According to ωB97X-D3(BJ), an intermediate of the gas-phase ligand exchange Nb((CH3)3CN)(N(CH3)2)3 + BCl3 → Nb((CH3)3CN)(N(CH3)2)2Cl + BCl2N(CH3)2 (singlet state, old and new bonds both present) has a Nb-N internuclear distance for the bond broken in going from reactants to products of 2.33 Å, a bond order (Mayer) of the Nb–N bond broken on going from reactants to products of 0.27, a B-Cl internuclear distance for the bond broken in going from reactants to products of 1.89 Å, a bond order (Mayer) of the B–Cl bond broken on going from reactants to products of 0.95, a Nb–Cl distance (bond formed in the reaction) of 2.78 Å and a Nb-Cl MBO (bond formed on reaction) of 0.40.
According to ωB97X-D3(BJ), the transition state of the gas-phase protolysis Nb((CH3)3CN)(N(CH3)2)3 + (CH3)3CNH2 → Nb((CH3)3CNH)((CH3)3CN)(N(CH3)2)2 + HN(CH3)2 (on the singlet potential energy surface) has a breaking Nb–N bond length of 2.26 Å, a Mayer bond order of the breaking Nb–N bond of 0.55, a breaking H–N bond length of 1.29 Å, a Mayer bond order of the breaking H–N bond of 0.46, a bond-forming Nb···N distance of 2.29 Å and a Nb–N Mayer bond order (forming bond) of 0.56.